Calculations on SnWO₅ [Cm] (pressurized to 10 GPa) with PBE0@PBE yield a theoretical minimum direct band gap of 4.562 eV. With DFT-HSE06, we obtain for GeSiC₂ [R3m] a theoretical minimum direct band gap of 2.938 eV.